Computed values

With r²SCAN, we obtain for Ti2CdCaO6 (R3) a magnetic moment of 0.0 μB per atom.

With r²SCAN, we obtain for V6ReGa (Pm-3) a magnetic moment of 0.0 μB per atom.

With r²SCAN, we obtain for a (100) slab of SnCdLi2Se4 (Pna2_1) an adsorption energy of whole H2 in r2SCAN of -0.10 eV.

Calculations on Y2S (R-3m) with r²SCAN yield a magnetic moment of 0.0 μB per atom.

Calculations on Zn2BaO3 (Cmc2_1) with DD-r2SCANH with spin-orbit coupling yield an excess of the least direct gap over the band gap by DD-r2SCANH of 0.00 eV.

Calculations on RhSc3O (Cmcm) with r2SCAN, at 300 K with vibrations yield a volume at 300 K with vibrations by r2SCAN of 16.29 Å³ per atom.

Calculations on Ru incorporated on the Bi sublattice in BiSbTe3 (P2/m) with the study of a defect in HSE06 (with r2SCAN+rVV10's lattice and size correction) yield a defect's acceptor level by HSE06, above the valence-band top of 0.04 eV and a defect's deepest level by HSE06, from the nearer band edge of 0.04 eV.

With GGA-PBEsol, we obtain for a (11-22) slab of Nb5Si3B (P6_3/mcm) a surface energy of 2.7 J/m².

Calculations on HfGa8C7 (R-3m) with r²SCAN yield a volume of 12 Å³ per atom.

Calculations on a F interstitial in MoZrO5 (C2/c) with the study of a defect (r2SCAN, against HSE06's band edges) yield a defect's formation energy in mid-gap, under the growth that favours it of 0.60 eV and a mid-gap cost of interstitial F from its element of -2.20 eV.

Calculations on ordered InSe0.5S0.5 (R3m) with the study of doping limits (r2SCAN+rVV10, against HSE06's band edges) yield a p-type doping limit above the valence-band top of -0.16 eV and a n-type doping limit below the conduction-band bottom of -0.66 eV.

Calculations on SnCu2 (P4/nmm) with r²SCAN yield a magnetic moment of 0.0 μB per atom.